Computed values

| compound | space group | system | theory | frequency below which heat is carried in 100 nm grains (50%) [cm-1] | frequency below which heat is carried in 100 nm grains (90%) [cm-1] |
|---|---|---|---|---|---|
| LiEu₂CN₂I₃ | Fd-3m | 300 K | DFT (r2SCAN) | 34 | 85 |
| MnBaO₂Br | Cmcm | 600 K | r²SCAN+U | 108 | 499 |
| Sr₃InB₃O₉ | R-3 | 300 K | DFT (r2SCAN) | 55 | 160 |
| AlGeS | R-3m | 600 K | r²SCAN+rVV10 | 96 | 197 |